## Hf3Si2 on AlAs(110)
DFT (r2SCAN) results
interfacial energy γ: 1.17 J/m^2

## Fm-3m ZrO2(110) on R3m BaTiO3(11-20)
r2SCAN+rVV10 with HSE06 band edges results
ΔE_v (film relative to the substrate): -0.02 eV
ΔE_c (film relative to the substrate): 1.31 eV

## cubic CdS (110) on a ZnCN₂ (110) substrate
r2SCAN+rVV10 results
work of interfacial separation: 0.65 J/m^2
shortest film–substrate distance: 2.29 Å
interface dipole: -0.51 eV

## InNb/SiO₂ interface
r2SCAN with HSE06 band edges results
remark: a learned potential made the glass; doubtful
hole barrier height: 5.163 eV

## ZnSe/Ge on GaAs(110)
HSE06+SOC results
ΔE_v (first layer relative to the second layer): -1.555 eV
calculated energy gap of the first layer: 2.318 eV
calculated energy gap of the second layer: 0.711 eV
expt.: the interface of Ge with ZnSe: valence band offset 1.44 eV (in size, as-grown Ge overlayer on cleaved ZnSe, synchrotron photoemission)

## largely disordered Zr₃Os/Al₂O₃ interface, with 4.5 interfacial O atoms per nm²
r2SCAN with HSE06 band edges results
remark: a learned potential made the glass; doubtful
hole barrier height: 4.879 eV

## Ni₃N (0001) on a Sb₂Se₃ (100) substrate
r2SCAN+rVV10 results
remark: this method failed a lab check: work of separation
work of interfacial separation: 2.10 J/m^2

## ZnGa₂O₄ (100) deposited on cubic GeTe (100)
r2SCAN+rVV10 with HSE06 band edges results
ΔE_v (film relative to the substrate): -3.93 eV
ΔE_c (film relative to the substrate): 0.20 eV

## Ca₃Y/ZrO₂ interface
r2SCAN with HSE06 band edges results
remark: a learned potential made the glass; doubtful
hole barrier height: 4.34 eV

## Fe (110) on an AlPO₄ (101̄0) substrate
r2SCAN+rVV10 results
shortest film–substrate distance: 2.01 Å

## LaH₂ on ZnO (0001)
r2SCAN with HSE06 band edges results
remark: this method failed its lab check
electron barrier height: -0.60 eV
hole barrier height: 3.10 eV

## F-43m AlSb(100) on F-43m CdSe(100), fit 3
hybrid DFT (HSE06) results
ΔE_v (film relative to the substrate): 0.94 eV

## a-SiO₂/largely crystalline HfO₂ stack with a dipole layer of SnO_x
r2SCAN with HSE06's opening results
remark: a learned potential made the glass
calculated band gap E_g of the slab: 3.574 eV

## InAlSb (In content 37.5%)/InAs heterojunction, (001) orientation, at the in-plane lattice constant of InAs
HSE06+SOC results
ΔE_c (second layer relative to the first layer): -1.352 eV
ΔE_v (first layer relative to the second layer): 0.508 eV
calculated energy gap of the first layer: 1.144 eV
calculated energy gap of the second layer: 0.300 eV

## Zn₃Mo₂O₉ (001) on a CaWO₄ (001) substrate
r2SCAN+rVV10 results
work of interfacial separation: 1.07 J/m^2
shortest film–substrate distance: 2.13 Å
interface dipole: -0.14 eV

## RbH (100) on a GeS (100) substrate
r2SCAN+rVV10 results
work of interfacial separation: 0.35 J/m^2
shortest film–substrate distance: 1.68 Å
interface dipole: -1.67 eV